Simulation summary

When a full inhibitor layer of trimethylamine (bound by NMe3 → C3H8N* + ½ H2) on clean TiN(100) (1.78 nm² cell, 2.8 molecules per nm²) is calculated with r2SCAN+rVV10 (remark: its electronic state is in doubt; this layer may not form), the mean C–Ti bond distance between adsorbate and surface is 2.23 angstrom, the mean N–Ti bond distance between adsorbate and surface is 2.36 angstrom, the mean net Bader charge of the largest adsorbed fragment per molecule is -0.55 e and the Δμ per cell vs. the uninhibited surface (positive for positive end outward) is 0.14 e Å.